Calculated properties

| Formula | Symmetry | Theory | Net magnetic moment [μB per atom] |
|---|---|---|---|
| Ca-La-Ir compound Ca3LaIr | #123 | DFT (PBEsol) | 0.00 |